First-principles data

With PBEsol, we obtain for a neutral W antisite on the Mo site in W2MoSi6 [C222] (36-atom cell) an average outward breathing displacement of the defect's nearest neighbours of 0.004 Å and a maximum host-atom displacement of 0.007 Å.

Calculations on a neutral Co vacancy in B2 CoFe [Pm-3m] (32-atom cell) with PBEsol yield an average outward breathing displacement of the defect's nearest neighbours of -0.089 Å and a maximum host-atom displacement of 0.089 Å.

With PBE, we obtain for a neutral Si antisite on the C site in Si7C [P-43m] (32-atom cell) an average outward breathing displacement of the defect's nearest neighbours of 0.357 Å and a maximum host-atom displacement of 0.357 Å.

Calculations on a neutral P vacancy (site 2 of 2) in In3Ga3P2Sb4 [P2] (24-atom cell) with PBE yield an average outward breathing displacement of the defect's nearest neighbours of 0.151 Å and a maximum host-atom displacement of 0.760 Å.

With PBEsol, we obtain for a neutral S vacancy (site 1 of 3) in Zn5S3Se2 [Cm] (30-atom cell) an average outward breathing displacement of the defect's nearest neighbours of -0.115 Å and a maximum host-atom displacement of 0.697 Å.

Calculations on a neutral Ni vacancy in half-Heusler ScNiSb [F-43m] (24-atom cell) with r2SCAN yield an average outward breathing displacement of the defect's nearest neighbours of -0.036 Å and a maximum host-atom displacement of 0.105 Å.

Calculations on a neutral Pd vacancy in B2 MgPd (32-atom cell) with r2SCAN yield an average outward breathing displacement of the defect's nearest neighbours of -0.034 Å and a maximum host-atom displacement of 0.043 Å.

Calculations on a neutral Ge vacancy in LaAuGe [P63mc] (24-atom cell) with PBE yield an average outward breathing displacement of the defect's nearest neighbours of -0.041 Å and a maximum host-atom displacement of 0.082 Å.